Calculated properties

crystal & space group & case & functional & result \\
\hline
HfZrSe2Te2 & Cm & - & vdW-DF-cx & theoretical bandgap 0.0 eV \\
Hf$_{2}$InC MAX phase & P6$_{3}$/mmc & neutral C interstitial (C$_{i}$), 32-atom cell & DFT-r2SCAN & DOS near E$_{F}$ (about ±0.4 eV) 0.345 states/eV per atom \\